{"formula": "amorphous In-Zn mixed oxide with a molar In-to-Zn ratio of 2:1", "case": "O atom (bonded to 4 In; 2.46 Å from the defect) at an O vacancy holding two H (charge +2; as one H on metal and a hydroxyl; the missing O was bonded to 4 In; nearest metals In at 2.1 Å, In at 2.2 Å, In at 2.7 Å, In at 3.1 Å and In at 3.5 Å)", "xc": "LAK on r2SCAN geometries", "remark": "such values missed their lab check; a learned potential made the glass", "NQCC C_Q for ¹⁷O [MHz]": -1.97}
{"formula": "amorphous In-Zn mixed oxide with a molar In-to-Zn ratio of 1:3", "case": "In atom (with a share of the trapped electrons; neighbours O at 2.12, 2.14, 2.27 and 2.38 Å; nearest metal Zn at 2.61 Å; 5.52 Å from the defect) at interstitial H (charge -1; as a hydroxyl; nearest metals In at 2.3 Å, Zn at 2.4 Å, Zn at 2.6 Å, In at 2.7 Å and Zn at 2.7 Å)", "xc": "HSE06 ΔSCF on r2SCAN geometries", "remark": "not checked against measurements; a learned potential made the glass; it may ionize in a larger cell; metals trap two of the electrons, and in HSE06 such forms are almost never as stable as charge +1; without the cell's charged background, about 0.2 eV higher per unit of positive charge", "ΔBE(In 3d) relative to the In mean in the defect-free film [eV]": -0.99}
{"formula": "the gas-phase dissociative electron attachment e⁻ + VCl3(NCO) → VCl2(NCO) + Cl⁻", "xc": "r2SCAN-D4//ωB97X-D3(BJ)", "remark": "not checked against measurements", "0 K thermochemical limit for the reaction [eV]": -0.06}
{"formula": "isolated Hf atom on substrate-free 1H-TaS2 single layer with a through-thickness S divacancy, one S atom missing from each face at the same lateral site", "case": "where the adatom comes to rest", "xc": "rev-vdW-DF2", "net atomic charge of Hf from Bader analysis [e]": 1.13, "local magnetic moment on the Hf atom from Hirshfeld partitioning [μB]": 0.00, "total spin magnetic moment [μB]": 0, "d_min(Hf–S) [Å]": 2.41, "d_min(Hf–Ta) [Å]": 2.78}
{"formula": "monolayer GeSe (SnS type)", "case": "at +4% biaxial strain, in a form with the polar displacement turned along the zigzag axis, on the polar form's lattice", "xc": "PBEsol", "remark": "not checked against measurements", "total energy with respect to the polar structure [meV per 4-atom cell]": 50.99}
{"formula": "B substituting for Si at the coincidence interface of C54 TiSi2(001) with Ta-terminated WC-type TaN(0001)", "case": "one solute atom per 1.38 nm², matched at 7:19 surface cells, rotated by 4.2°, TaN strained by -1.2% and -1.8%, with a the shortest axis and c the longest", "xc": "r2SCAN", "remark": "this method missed its lab check; an idealized interface, with no sites tried inside the TaN; the host has moments that may be an artifact; the conductor would break within itself first", "solute-induced change in the work of separation per solute atom in the Rice-Wang model, solute on the TaN side after fracture (negative = embrittling) [eV]": 0.33, "change in ideal work of separation per unit area on solute segregation, solute remaining on the TaN surface [J/m2]": 0.04}
{"formula": "low-density amorphous structure of InGaZnO4 at 4.75 grams per cubic centimetre", "case": "O atom (bonded to 1 In, 1 Ga and 1 Zn; 3.27 Å from the defect) at interstitial H (charge -1; as a hydroxyl; nearest metals Zn at 2.5 Å, In at 2.7 Å, In at 2.7 Å, Ga at 2.9 Å and Ga at 3.6 Å)", "xc": "r2SCAN", "remark": "not checked against measurements; a learned potential made the glass; it may ionize in a larger cell; metals trap two of the electrons, and in HSE06 such forms are almost never as stable as charge +1; without the cell's charged background, about 0.2 eV higher per unit of positive charge; with the core hole its sign may differ", "O 1s binding energy shift in the initial-state approximation, relative to the O mean in the pristine film [eV]": -0.21, "defect-induced initial-state shift in the O 1s binding energy of the same atom [eV]": -0.12}
{"formula": "Al3Ti", "sg": "I4/mmm", "case": "vacancy-assisted germanium migration, replacing aluminum, with an aluminum-site vacancy as its partner", "xc": "optB86b-vdW on r2SCAN geometries", "remark": "the same calculation in r2SCAN missed its lab check; an upper bound", "diffusion activation energy at constant vacancy concentration [eV]": 0.73}
{"formula": "P* on Si-terminated IrSi(011) (lattice axes b < a < c)", "xc": "rev-vdW-DF2", "remark": "this method missed its lab check", "formation energy relative to PH3(g) and H2(g) [eV]": -0.79}
{"formula": "Si(001)-(2×1):H surface", "case": "band of the symmetric B-H stretch of BH2 bonded to two Ge (one mode per cell) at the reacting site after the step BH3(g) + H* → BH2* + H2(g) (at a surface Ge atom next to Ge), computational cell 2.4 nm² in area", "xc": "r2SCAN+rVV10", "remark": "the product may have lower forms", "mean length of the bonds involved in the stretch [Å]": 1.200, "longitudinal Cartesian force constant between the bonded atoms [eV/Å²]": 20.9}
{"formula": "β-N4Si3", "case": "carbon-for-silicon substitution", "xc": "r2SCAN with HSE06 band edges", "remark": "a charge may not be stable; the host's gap may be too narrow", "trap level E_t − E_v (0/-) [eV]": 4.23, "trap depth E_c − E_t (0/-) [eV]": 1.54, "trap level E_t − E_v (-/2-) [eV]": 4.37, "trap depth E_c − E_t (-/2-) [eV]": 1.40}
{"formula": "orthorhombic (Pca2_1) Hf0.5Zr0.5O2(001) ferroelectric capacitor with Zr-terminated ZrB2(0001) electrodes at zero bias", "case": "8 cation layers thick, ordered alloy, AlB2-type ZrB2 strained to match the film, abrupt interfaces, single domain, polarization relative to cubic fluorite", "xc": "PBEsol on r2SCAN+rVV10 geometries", "remark": "the same calculation in r2SCAN+rVV10 missed its lab check; includes any change in the interface's bonding", "Δφ_Bn on switching P from pointing toward the electrode to pointing away from it [eV]": 0.34}
{"formula": "pristine AlN(10-10)", "case": "etch step HF(g) → F (on 1 Al) + H (on 1 N) (HF splitting its H-F bond, starting over Al and N), simulation box with 0.93 nm² in-plane area", "xc": "r2SCAN+rVV10", "remark": "not checked against measurements; no saddle was found", "ΔE‡ relative to the initial state of the path [eV]": 0.00}
{"formula": "fluorinated wurtzite ZnO(0001) (5.6 bridging F/nm²) after substitution of 3.7 O/nm² by 2 F each", "case": "periodic surface cell, 1.08 nm² in area", "xc": "r2SCAN+rVV10", "remark": "the polar slab has an unscreened field", "mean q_Bader of added F (bound to 4 Zn, at least one of them > 0.6 Å above the F) [e]": -0.79, "average d(F–Zn) (added F bound to 4 Zn, one or more of which sit over 0.6 Å above it) [Å]": 2.189}
{"formula": "clean (110) surface of tungsten", "case": "F atom (bonded to Si) of intact adsorbed SiF4, surface coverage 0.88 nm⁻²", "xc": "PBEsol ΔSCF on r2SCAN+rVV10 geometries", "remark": "not checked against measurements; partly dissociated, with a bond stretched by over 18%; at best metastable, as a reacted form is lower", "ΔE_B(F 1s) relative to Si-bonded F in SiF4 gas with the surface's pre-adsorption work function added [eV]": -3.92}
{"formula": "aqueous-phase [Cd(OH)(H2O)5]+", "case": "singlet state, octahedral geometry", "xc": "ωB97M-V/SMD//B3LYP-D4 with no outer waters", "intrinsic atomic orbital (IAO) charge of the Cd atom [e]": 1.57, "average IAO charge per water ligand [e]": 0.05, "IAO charge on the hydroxide ligand [e]": -0.83, "IAO partial charge of the most positively charged hydrogen atom [e]": 0.429}
{"formula": "gas-phase reaction Al(CH3O)(CH3)2 → AlH(CH3)2 + HCHO", "xc": "RPBE//PBE0-D3(BJ)", "remark": "the same calculation in ωB97M-V missed its lab check on main-group barriers; the saddle lies below the separated products", "transition-state enthalpy relative to reactants at 298 K, one step [kJ/mol]": 172.4}
{"formula": "AlMe2Cl adsorbed on fluorinated α-Al2O3(0001), with 5.1 terminal F and 5.1 bridging F per nm²", "case": "associative (non-dissociative) adsorption at 0.73 nm⁻²", "xc": "r2SCAN+rVV10", "slab deformation energy [eV]": 1.68, "ΔE_def of the adsorbate [eV]": 0.84, "ΔE_int of the deformed adsorbate and slab [eV]": -4.29, "change in nonlocal dispersion energy on adsorption [eV]": -0.32}
{"formula": "non-polar orthorhombic (Pbcn) HfO2 with Mo on 12.5% of the cation sites and charge-compensating vacancies on 6.25% of the cation sites", "case": "relaxed lattice parameters and positions (zero stress), one Hf26Mo4O64 SQS, no configurational averaging", "xc": "HSE06 on r2SCAN+rVV10 geometries", "remark": "not checked against measurements", "calculated bandgap energy (counting any defect levels) [eV]": 3.73}
{"formula": "polar orthorhombic (Pca21) ZrO2 with Sr on 3.12% of the cation sites and compensating vacancies on 1.56% of the O sites", "case": "(111) film at +2% biaxial strain, one quasi-random Zr31SrO63 cell", "xc": "PBEsol", "remark": "not checked against measurements", "mean static dielectric constant at fixed strain": 29.4, "κ along the surface normal of the film (static, fixed strain)": 28.5, "ε_∞ (mean)": 5.43, "static dielectric tensor component ε_11 at fixed strain, with 1 along the long axis a": 24.3, "static relative permittivity ε_r along the b axis at constant strain": 31.4, "ε_33^S (static, polar axis c)": 32.6}
{"formula": "polar orthorhombic (Pca21) HfO2 with Nb on 6.25% of the cation sites and N on 3.12% of the anion sites", "case": "stress-free, one quasi-random Hf30Nb2O62N2 cell", "xc": "r2SCAN", "remark": "not checked against measurements", "ε_∞ (mean)": 4.92}
{"formula": "amorphous In-Zn oxide (In:Zn = 1:1)", "case": "O atom (bonded to 2 In and 2 Zn; 2.87 Å from the defect) at an O vacancy (charge 0; the missing O was bonded to 3 In and 1 Zn; nearest metals Zn at 1.9 Å, In at 2.1 Å, In at 2.2 Å, In at 2.7 Å and Zn at 3.3 Å)", "xc": "r2SCAN", "remark": "such values missed their lab check; a learned potential made the glass; the structure isn't a minimum in HSE06; it may ionize in a larger cell", "NQCC C_Q for ¹⁷O [MHz]": 0.99, "EFG tensor asymmetry": 0.77}
{"formula": "AlH2(CH3CH(CH3)O) adsorbed on Al-terminated γ-TiAl(110)", "xc": "r2SCAN+rVV10//rev-vdW-DF2", "remark": "the same calculation in rev-vdW-DF2 missed its lab check; some starts fell apart, so it may be short-lived; the slab's lower magnetic state isn't used", "surface binding energy of the adsorbate, E_b (negative if bound) [eV]": -2.67, "ΔE_form (ref. Al(s), CH4(g), H2O(g), H2(g)) [eV]": -0.09}
{"formula": "gas-phase dissociation SiHMe2⁺ → SiHMe⁺ + CH3", "xc": "ωB97M-V//ωB97X-D3(BJ)", "remark": "not checked against measurements", "0 K dissociation energy [eV]": 4.37}
{"formula": "CHCHC(CC)CHCHCC adsorbed on Ru(0001)", "xc": "rev-vdW-DF2", "remark": "this method missed its lab check", "formation energy relative to CH4(g) and H2(g) [eV]": 9.55}
{"formula": "gaseous CrOCl", "case": "name: chlorooxochromium", "xc": "B2GP-PLYP-D3(BJ)//ωB97X-D3(BJ)", "remark": "not checked against measurements; spin-contaminated; a ground state's spin is unsure", "AIE [eV]": 9.14}
{"formula": "F-43m GaAs host with tellurium incorporated at 3.12% of the arsenic lattice positions (6.9×10²⁰ cm⁻³)", "case": "neutral dopants in a periodic supercell, undoped r2SCAN lattice parameters, without SOC", "xc": "HSE06 on r2SCAN geometries", "remark": "not checked against measurements", "E_F relative to the CB edge (undoped host, rigid bands, equal number of added electrons) [eV]": 0.740, "density of states at E_F with the host bands unperturbed and E_F shifted to give the same electron concentration [per eV per cm³]": 4.4e+21}
{"formula": "single H2O inserted into amorphous In-Ga-Zn oxide (3:2:1 cation ratio) as an intact molecule or an OH pair", "case": "mean over sites next to voids", "xc": "HSE06", "remark": "a learned potential made the glass; not checked against measurements, and a related check on crystals missed", "E(2 OH) − E(intact molecule) [eV]": -0.52}
{"formula": "V_O with added H near the a-Al2O3/a-InGaZnO4 interface", "case": "in the amorphous Al2O3, 2.0 Å away from interface 2", "xc": "HSE06", "remark": "one site in one model; the passivant doesn't stay bonded at the defect", "net spin polarization N↑ − N↓ in charge state +2 [μB]": 1, "distance from the H atom to its nearest bonded neighbor, O, in the +2 charge state [Å]": 0.996, "IAO charge of the H atom, charge state +2 [e]": 0.30, "largest atomic Hirshfeld spin population, on Al, charge state +2 [μB]": 0.39}
{"formula": "β-Ga2O3", "case": "manganese-for-gallium substitution, charge +1, spin 3/2, on the Ga site with 6 O at a mean 2.00 Å, about Cs symmetry, nucleus: Ga with 6 O at 1.92 to 2.13 Å, 3.1 Å from the atom with the most spin, mean of 2 alike", "xc": "HSE06", "remark": "the isotropic part lacks core polarization", "A_iso(⁶⁹Ga) [MHz]": 11.1, "⁶⁹Ga anisotropic hyperfine parameter b (A∥ = a + 2b) [MHz]": 1.00}
{"formula": "Al3Ta", "sg": "I4/mmm", "case": "(110) surface plane, outer planes as cut: AlTa/Al2/AlTa/Al2 at depths of 0.0/1.4/2.7/4.1 Å, axes: 3.8 × 3.8 × 8.6 Å", "xc": "optB88-vdW//rev-vdW-DF2", "remark": "not checked against measurements", "specific surface energy (at mid-range chemical potentials) [J/m2]": 2.62}
{"formula": "3C-SiC", "sg": "F-43m", "case": "vacancy of C, 3C polytype, charge +1, spin 1/2, about Cs symmetry, nucleus: Si with 3 C at 1.86 to 1.90 Å, 3.22 Å from the atom with the most spin, mean of 2 alike", "xc": "r2SCAN on HSE06 geometries", "spin-up minus spin-down electron count in the atom's Voronoi cell [electrons]": 0.155}